DFT results

## first intermediate in the aqueous cleavage of the Ge-Ge bond of Ge(GeH3)(OH)2-GeH3 (a cluster model of germanium) by NH2O⁻, 3 further explicit waters, etchant at 1 mol/L, associative path; at this point: adduct
ωB97M-V/SMD//B3LYP-D4 results
Ge-Ge Wiberg bond order (bond to the leaving group): 0.91
intrinsic atomic orbital charge on the central Ge: 0.94 e
intrinsic atomic orbital charge on the leaving Ge: 0.22 e

## second transition state in the aqueous cleavage of the Ge-Ge bond of GeF3-GeH3 (a cluster model of germanium) by F⁻, 3 further explicit waters, etchant at 1 mol/L, associative path; at this point: Ge-O forms
ωB97M-V/SMD//B3LYP-D4 results
Ge-Ge Wiberg bond order (bond to the leaving group): 0.90
intrinsic atomic orbital charge on the central Ge: 1.48 e
intrinsic atomic orbital charge on the leaving Ge: 0.26 e
Ge-O Wiberg bond order (forming bond): 0.13